(100)-oriented freestanding β-Ga2O3 (C2/m) film 2 cation layers thick, bare slab, Miller indices for a 12.2 × 3.0 × 5.8 Å cell | r2SCAN+rVV10 (remark: not checked against measurements; the k-mesh can miss a band edge) | ionization energy averaged over both surfaces 7.36 eV | Eea averaged over the two sides 4.50 eV | computed band gap (counting any surface states) 2.86 eV
a 3-atom Mn cluster on bare TiN(100), lowest heaped or upright form | r2SCAN+rVV10 | min. d(Mn–Mn), intracluster 2.52 Å | shortest adsorbate–N(surface) distance 1.92 Å | Bader net charge on the supported cluster (positive = electron-deficient) 0.27 e | Hirshfeld-partitioned net spin moment on the supported cluster 3.8 Bohr magnetons | adhesion energy relative to the free cluster frozen in its supported geometry (positive = bound) 4.49 eV
amorphous Al2O3 with 7.2 OH per nm², reaction O-H* + Mo(MeCp)(CO)2(NO) → O-Mo(CO)2(NO)* + MeCpH (Mo(MeCp)(CO)2(NO) = dicarbonyl(methylcyclopentadienyl)(nitrosyl)molybdenum) at a full inhibitor layer of (dimethylamino)trimethylsilane (bound by SiMe3(NMe2) + H* → SiC3H9* + C2H7N; 2.7 per nm²), less one molecule per cell,, 1.11 nm² cell | r2SCAN+rVV10 (remark: not checked against measurements; an unconfirmed saddle; one patch of a glass that a learned potential made; the slab has a lower form) | ETS − E(separated reactants) 0.75 eV | activation barrier relative to the adsorbed state 1.61 eV | transition-state energy difference between the inhibited and uninhibited surfaces (inhibited − uninhibited, each at its best site) 0.57 eV
Si substituting for Co at the coincidence interface of Si-terminated CoSi2(111) with N-terminated wurtzite AlN(000-1), substituting on the most open Co site, one antisite atom per 1.10 nm², matched at 9:13 surface cells, rotated by 13.9°, AlN strained by 0.7% and 0.7% | r²SCAN (remark: not checked against measurements; an idealized interface, with no sites tried inside the AlN) | segregation energy E_seg (zero: solute substituting in bulk CoSi2, negative: bound) -0.03 eV
pristine MgO (100) facet, N atom (bonded to 2 C and Hf) of intact adsorbed Hf(NMe2)4, coverage = 0.71/nm2 | r2SCAN ΔSCF on r2SCAN+rVV10 geometries (remark: its lab check passed, but had no case like this) | N 1s core-electron binding energy (CEBE) from the adsorbate-free substrate's vacuum level on a scale anchored to one measured line 401.92 eV
bare Mo(110), ordered monolayer of the amine C4H11N (R-NH2 → RNH2*, R = butyl), 4.77 molecules per nm², 1 per cell | BEEF-vdW on rev-vdW-DF2 geometries (remark: this kind of calculation missed its lab check; such changes were mostly too negative) | ΔΦ -2.57 eV
slab model of the orthorhombic Pca21 HfO2 (111) surface (free-standing, 5 cation layers), polar c axis, 45 Å² surface cell with 4 H2O adsorbed per face and 1 H⁺ moved from the P+ face to the P− face | one-shot HSE06 on r2SCAN+rVV10 orbitals and geometries (remark: not checked against measurements; some molecules are loosely bound and turn easily; sensitive to the arrangement of H) | ionization energy shift with respect to the bare film (referenced to the bulk band edge, average of both faces) -1.67 eV
gaseous SnCl3(NHMe), name: trichloro(methylamido)tin | ωB97X-D3(BJ) | shortest central atom–ligand distance d(Sn–Cl) 2.285 Å | maximum Sn–Cl distance (central atom to ligand) 2.299 Å | tin–nitrogen distance 1.981 Å | smallest chlorine–tin–chlorine angle 106 deg | largest Cl–Sn–Cl bond angle 111 deg | narrowest Cl–Sn–N angle 109 deg
wurtzite AlN with Ga on 16.7% of the cation sites, stress-free, one quasi-random Al40Ga8N48 cell, uniform polarization reversal through the layered hexagonal structure | r²SCAN (remark: not checked against measurements) | ferroelectric switching barrier 299.1 meV per formula unit | ΔE(reversed − initial), same dopant site occupancy 0.0 meV per formula unit
beta-Si3N4 [P63/m], B on Si's site next to O on N's site, charge 0, Cs symmetry, atom: the defect's O, with 2 Si as neighbours | r²SCAN | single-atom spring constant k_max along the stiffest direction with all other atoms clamped 44.2 eV/Å² | second-largest eigenvalue of the single-atom Hessian (all other atoms frozen) 16.0 eV/Å² | on-site force constant along the softest direction (all other atoms fixed) 7.86 eV/Å²
the gas-phase dissociative ionization e⁻ + GeMeCl → GeCl + CH3⁺ + 2 e⁻ | CCSD(T)//ωB97X-D3(BJ) (remark: not checked against measurements) | 0 K thermochemical threshold energy 12.52 eV
surface-hydroxylated anatase TiO2(001) (4.7 OH_t/nm²), surface Ti atom (bonded to 6 O; 1.5 Å below the adsorbate-free surface's top heavy atom) beside the adsorbed product of the step O-TiCl3* + H2O → O-TiCl2(OH)* + HCl (earlier: TiCl4 binds at O-H and loses Cl as HCl), coverage = 0.78/nm2 | PBEsol ΔSCF on r2SCAN+rVV10 geometries (remark: its lab check passed, but had no case like this; the real surface's full reconstruction is left out; its calibration, in a metal, may not carry over; the product may have lower forms; less sure for a transition metal in a compound) | Ti 2p3/2 core-electron binding energy (CEBE) from the adsorbate-free substrate's vacuum level on a scale anchored to one measured line 463.13 eV
second transition state of Si-O bond rupture in the wet etching of SiO2 by aqueous HF2⁻ (cluster model Si(OSiH3)2(OH)-OH), 3 further explicit waters, etchant at 1 mol/L, associative path; at this point: 2 H transfers | ωB97M-V/SMD//B3LYP-D4 | Si–O(leaving group) Wiberg bond index 0.52 | intrinsic atomic orbital partial charge on the central silicon atom 1.90 e | IAO charge on the leaving O -0.82 e
a-InGaZnO4 obtained at a quenching rate of 270 K ps⁻¹, Ga atom (bonded to 4 O at 1.83 to 1.88 Å), sample 4, generated by quenching, no defect introduced | r²SCAN (remark: such values missed their lab check; a learned potential made the glass) | ⁷¹Ga C_Q -17.7 MHz | EFG tensor asymmetry 0.19
SiCl3⁺ + Co(CO) + 2e⁻ fragmentation channel of gas-phase Co(SiCl3)(CO) under electron impact | ωB97M-V//ωB97X-D3(BJ) (remark: not checked against measurements; spin-contaminated) | 0 K thermochemical threshold energy 10.87 eV
a-InGaO (In:Ga = 2:1), In atom (bonded to 6 O; 3.48 Å from the defect) at interstitial H (charge -1; as H on metal; nearest metals In at 1.9 Å, In at 2.0 Å, In at 2.4 Å, Ga at 2.7 Å and Ga at 3.2 Å) | LAK on r2SCAN geometries (remark: such values missed their lab check, which had only other elements; a learned potential made the glass; usually not the lowest form at this charge) | QCC C_Q for In-115 228 MHz
3C-SiC [F-43m], interstitial Ar | r2SCAN with HSE06 band edges (remark: the carriers may be the host's own; a lower state may be missing) | ε(2+/+) − Ev 1.41 eV | Ec − ε(2+/+) 0.81 eV | ε(+/0) − Ev 2.14 eV | Ec − ε(+/0) 0.09 eV
otherwise H-passivated Si(110) surface, reaction SiH2CH3* → SiH* + CH4(g) (elimination from an adsorbed fragment; the group's CH3 leaves with one of its own H atoms) at two bonded surface atoms (Si-SiH2CH3 and Si-H), slab model with a 1.25 nm² lateral cell | HSE06-D3(BJ)//r2SCAN+rVV10 (remark: not checked against measurements) | energy change of reaction, final state = separated products 1.91 eV | reaction energy, final state = products on the surface before desorption 1.74 eV | E_des of the gaseous product 0.17 eV
amorphous indium gallium zinc oxide with an atomic ratio of In:Ga:Zn = 2:1:2, O atom (bonded to 2 In, 1 Ga and 1 Zn at 1.88 to 2.29 Å), sample 4, generated by quenching, no defect introduced | r²SCAN (remark: such values missed their lab check; a learned potential made the glass) | nuclear quadrupole coupling constant C_Q of ¹⁷O 2.33 MHz | EFG tensor asymmetry 0.67
rhombohedral MoS2, Ni-on-Mo substitution | DD-RSH-CAM | nearest-neighbour Ni–S distance, charge state 0 2.35 Å | magnitude of the Ni displacement from its lattice site for defect charge 0 0.35 Å | nearest-neighbour Ni–S distance, charge state -1 2.41 Å | magnitude of the Ni displacement from its lattice site for defect charge -1 0.10 Å | nearest-neighbour Ni–S distance, charge state -2 2.34 Å | magnitude of the Ni displacement from its lattice site for defect charge -2 0.33 Å
Al3Sc, non-close-packed step running along [11-2] on the (111) surface, L12 structure, unreconstructed, one layer high, from the vicinal (243) surface with terraces 8.6 Å wide, lowest-energy edge termination in PBEsol at midway chemical potentials, whose least coordinated atom is Sc with 6 neighbours, with 0.33 more Sc atoms per period than the crystal and its terraces would have | RPBE on rescaled PBEsol geometries (remark: such dipoles came out smaller than the few measured ones) | step dipole moment per repeat unit (positive when it reduces the work function) 1.382 D
silylation channel of the gas-phase TaBr5 + SiH4 reaction leading to Ta(SiH3)Br4 + HBr | PW6B95-D3(BJ)//ωB97X-D3(BJ) (remark: not checked against measurements) | 298 K activation enthalpy for the singlet channel measured from the separated-reactant asymptote 125.8 kJ/mol
ZrBe5 [P6/mmm, No. 191], geometry optimized at the r²SCAN level | LAK | ⟨vF⟩ 5.23 ×10⁵ m/s
Nb(110) with 7.3×10¹⁴ cm⁻² F adsorbed on the terrace, etch step *NbO + *F → NbOF(g) (the Nb is an adatom, and takes F from the terrace), periodic surface cell, 1.23 nm² in area | r2SCAN+rVV10 (remark: not checked against measurements) | reaction barrier 0.44 eV | transition-state energy relative to the adsorbed products 0.29 eV
La,Si-codoped polar orthorhombic (Pca2_1) HfO2 with La on 6.25% and Si on 3.12% of the cation sites and compensating vacancies on 1.56% of the O sites, 0 GPa, Hf29La2SiO63 quasirandom supercell, single configuration | GGA-PBEsol (remark: not checked against measurements; a more distorted form of the stress-free polar phase is lower) | BH 203 GPa | polycrystalline shear modulus in the Hill approximation 93 GPa
reaction Al(C2H5)(Cp)* → Al(C2H5)* + (Cp)* on Al-terminated Al3Ta(110) | harmonic transition-state theory on optB88-vdW//rev-vdW-DF2 (remark: the same calculation in rev-vdW-DF2 missed its lab check on barriers; the saddle has no imaginary mode on a rigid slab) | log₁₀ of the forward rate constant kf (s⁻¹) at 200 °C 9.8 | log₁₀ of the forward rate constant kf (s⁻¹) at 300 °C 10.3 | log₁₀ of the forward rate constant kf (s⁻¹) at 400 °C 10.6 | log10 of the backward rate constant in site⁻¹ s⁻¹ at 300 °C and unit coverages 10.2
WCl5 adsorbed on bare NiAl(110), coverage 1.08 per nm², intact | r2SCAN+rVV10 | deformation energy of the substrate 0.33 eV | adsorbate deformation energy 2.54 eV | interaction term of the adsorption energy, with adsorbate and surface in their deformed geometries -5.66 eV | nonlocal vdW term of the adsorption energy -0.68 eV | ΔZPE of adsorption 0.01 eV | top harmonic vibrational wavenumber of the adsorbate 341 cm⁻¹
the aqueous cleavage of the Si-N bond of Si(NH2)(OH)2-N(SiH3)2 (a cluster model of silicon nitride) by H3PO4, 3 further explicit waters, etchant at 1 mol/L, associative path | LC-ωPBE-D3(BJ)/SMD//B3LYP-D4 (remark: this method missed its lab check) | ΔGPC relative to isolated reactants (T = 25 °C) -20.1 kJ/mol
gas-phase reaction InMe2(OiPr) + H2O → InMe(OH)(OiPr) + CH4 | PBE0-D3(BJ) | modulus of the imaginary harmonic frequency of the transition structure 1375 cm⁻¹ | RTS(O-H) for bond breaking 1.240 Å | RTS(In-C) for bond breaking 2.416 Å | forming C-H bond length in the transition state 1.419 Å | forming In-O bond length in the transition state 2.183 Å
amorphous indium gallium zinc oxide with an atomic ratio of In:Ga:Zn = 1:2:1, Ga atom (bonded to 4 O at 1.78 to 1.94 Å), sample 1, generated by quenching, no defect introduced | HSE06 on r2SCAN geometries (remark: such values missed their lab check; a learned potential made the glass) | ⁷¹Ga C_Q 23.4 MHz
gas-phase insertion pathway from HfCl4 + SiH2 to Hf(SiH2Cl)Cl3 | ωB97X-D3(BJ) (remark: the bond is only partly broken in the product) | Hirshfeld charge of the hafnium atom in the product 0.52 e | Hirshfeld charge of the silicon atom in the product 0.18 e
Si dangling bond (backed by two Si and one O) near the interface of SiO2 on Si(001) (model 3), 0.7 Å into the Si from interface 2, total charge 0, reaction: Si• + H2O → Si-OH + H | HSE (remark: one path at one site in one model; the released atom ends up bonded, not free; an end point may not be fully relaxed; the path dips below its end; not checked against measurements) | reaction energy (negative = exothermic) -0.85 eV